α-cristobalite SiO2(101) at a hydroxyl coverage of 4.9 nm⁻² (one OH per silanol Si), reaction Mg-O-H* + GaMe3 → Mg-O-GaMe2* + CH4 (next cycle's ligand exchange; following O-H* + MgCp2 → O-Mg(C5H5)* + CpH and then O-Mg(C5H5)* + H2O → O-Mg(OH)* + CpH; the grafted Mg is bonded to two O and one OH of the surface), 1.63 nm² surface cell; transition-state theory on RPBE//r²SCAN+rVV10 (remark: r2SCAN+rVV10 missed its lab check on barriers; a higher saddle may lie on the way; the starting surface has a lower form); log_10 r for barrier crossing from the gas phase (r in s⁻¹ per unoccupied site, p = 1 Torr, T = 200 °C): -9.3; log_10 r for barrier crossing from the gas phase (r in s⁻¹ per unoccupied site, p = 1 Torr, T = 300 °C): -7.7; log_10 r for barrier crossing from the gas phase (r in s⁻¹ per unoccupied site, p = 1 Torr, T = 400 °C): -6.5; log10(kf/s⁻¹) at 100 °C starting from the adsorbed pre-reaction complex: -4.1; log10(kf/s⁻¹) at 200 °C starting from the adsorbed pre-reaction complex: -0.6; log10(kf/s⁻¹) at 300 °C starting from the adsorbed pre-reaction complex: 1.7
Ge(110), with one H on each top Ge atom, etch step (*Ge)(*GeH)2GeI + HI(g) → (*GeH)2GeI2 + *GeH (HI breaking the Ge-Ge back bond), 1.36 nm² cell; transition-state theory on HSE06-D3(BJ)//r²SCAN+rVV10 (remark: r2SCAN+rVV10 missed its lab check on barriers; other bonds change too); common logarithm of the rate in s⁻¹ per empty site for crossing the barrier from the gas at 1 Torr and 25 °C: -24.9; common logarithm of the rate in s⁻¹ per empty site for crossing the barrier from the gas at 1 Torr and 250 °C: -12.8; common logarithm of the rate in s⁻¹ per empty site for crossing the barrier from the gas at 1 Torr and 600 °C: -6.2; log₁₀[k(25 °C)/s⁻¹] for reaction from the adsorbed complex: -19.6; log₁₀[k(250 °C)/s⁻¹] for reaction from the adsorbed complex: -5.9; log₁₀[k(600 °C)/s⁻¹] for reaction from the adsorbed complex: 1.4
Si(111):Cl, reaction SiH4(g) + Cl* → SiH3* + HCl(g) (exchange with a surface group; the two bonds swap partners) at a surface Si atom, 1.15 nm² surface cell; transition-state theory on rev-vdW-DF2//r²SCAN+rVV10 (remark: not checked against measurements; a lower path may exist); log_10 r for barrier crossing from the gas phase (r in s⁻¹ per unoccupied site, p = 1 Torr, T = 400 °C): -24.4; log_10 r for barrier crossing from the gas phase (r in s⁻¹ per unoccupied site, p = 1 Torr, T = 600 °C): -18.0; log_10 r for barrier crossing from the gas phase (r in s⁻¹ per unoccupied site, p = 1 Torr, T = 800 °C): -14.0; log_10 r for barrier crossing from the gas phase (r in s⁻¹ per unoccupied site, p = 1 Torr, T = 1000 °C): -11.2